CH3CH2OH(ads) → CH3CH2O(ads) + H(ads) on acetylacetonate-covered Mo(110) (2.3 ligands/nm²), 1.75 nm² cell, acac: acetylacetonate; rev-vdW-DF2 (remark: this method missed its lab check on clean surfaces' barriers; the layer has a lower arrangement that the search missed; the barrier may be too high, as the path starts above the reactants' lowest state); barrier height from the adsorbed reactant to the transition state 0.63 eV; reverse activation barrier from the separately adsorbed products 2.01 eV
single P adatom on bare CoSi2(111), ending in a Si-Co-Si trilayer; r2SCAN+rVV10; dTS(ad–Co), shortest, lowest-barrier hop 2.21 Å; saddle-point height over the outermost atom of the clean surface, lowest-energy hopping path 1.32 Å; q_Bader(TS), lowest-barrier hop -0.54 e; adatom spin moment magnitude (Hirshfeld) at the lowest-barrier hopping saddle point 0.00 μB
non-crystalline In2O3, O atom (bonded to 4 In; 3.18 Å from the defect) at interstitial H (charge -1; as a hydroxyl; nearest metals In at 2.3 Å, In at 2.7 Å, In at 2.7 Å, In at 2.8 Å and In at 3.1 Å); DFT-r2SCAN (remark: such values missed their lab check; a learned potential made the glass; it may ionize in a larger cell; metals trap two of the electrons, and in HSE06 such forms are almost never as stable as charge +1; includes a lasting rearrangement of the glass); C_Q (e²qQ/h) of ¹⁷O 4.63 MHz; EFG tensor asymmetry 0.37
amorphous In-Ga-Zn-O (In:Ga:Zn = 3:2:1), Ga atom (bonded to 5 O; to 4 O without the defect; 2.36 Å from the defect) at interstitial H (charge -1; as a hydroxyl; nearest metals Ga at 2.4 Å, Ga at 2.5 Å, Zn at 2.5 Å, In at 2.7 Å and In at 2.7 Å); DFT-r2SCAN (remark: not checked against measurements; a learned potential made the glass; it may ionize in a larger cell; metals trap two of the electrons, and in HSE06 such forms are almost never as stable as charge +1; without the cell's charged background, about 0.2 eV higher per unit of positive charge; with the core hole its sign may differ); Ga 1s binding energy shift without final-state effects, relative to the Ga average in the defect-free film 0.25 eV; Ga 1s binding energy shift without final-state effects, relative to the same atom in the absence of the defect -0.05 eV